Computed values

Calculations on [WO<sub>2</sub>(HPO<sub>4</sub>)(H<sub>2</sub>PO<sub>4</sub>)(OH)(H<sub>2</sub>O)]²⁻(aq) (octahedral, singlet, ligand bound by 2 phosphoryl O, protonated at phosphoryl O ×3; ligand, in any protonation state: phosphate) with B3LYP-D4/C-PCM with 12 explicit outer waters yield an avg. d(W–O_phosphoryl) of 2.046 Å, a mean bond length ⟨W–O<sub>oxo</sub>⟩ of 1.751 Å, an average W–O distance to the hydroxo ligands of 1.934 Å, a mean W–O(water) bond distance of 2.305 Å, a number of hydrogen bonds donated to outer-sphere water molecules of 4 and a number of hydrogen bonds donated to the solute by outer-shell water molecules of 11.